a free-standing (01-11) film of 6 cation layers cut from hexagonal (P-3m1) La2O3, indexed on a 3.9 × 3.9 × 6.1 Å cell, 2×1 cell, with 5 H2O taken up on each face per 55 Å² cell / r²SCAN on r²SCAN+rVV10 geometries (remark: not checked against measurements) / energy relative to the bulk hexagonal (P-3m1) phase and free H2O at 0 K -225.7 meV per cation